Computed values

Q: What does Boltzmann equation in r2SCAN give for Na3FeO3 in P21/c?
A: The r2SCAN BTE coherent share of κ_lat at room temperature is 21.36 % and the r2SCAN average phonon linewidth-to-frequency ratio at room temperature is 3.2 %.

Task: estimate the r2SCAN meta-GGA result for Hf2VAl3 in P63/mmc.
Answer: net magnetization 0.3 μ_B/atom